S substituting for Ir at the Σ5 (310)[001] symmetric tilt grain boundary in CsCl-type IrAl (substituting on the most open Ir site, one solute atom per 0.85 nm²) was studied in r²SCAN (remark: not checked against measurements; the solute relaxes over 1 Å off that site), where its segregation energy relative to a substitutional site in bulk IrAl (negative = favorable segregation) equals -1.89 eV.